Calculated properties

Q: What does PBEsol give for Pb4STe3 (space group Pm-3m) (remark: doubtful: the cell and its end members may not have kept one structure)?
A: The mixing energy relative to PbS and PbTe in the Fm-3m structure is 58.42 meV per atom.

Q: What does LDA (VWN) give for Pb2STe (space group P4/mmm) (remark: doubtful: it includes the strain energy of another functional's geometry)?
A: The mixing energy relative to PbS and PbTe in the Fm-3m structure is 87.53 meV per atom.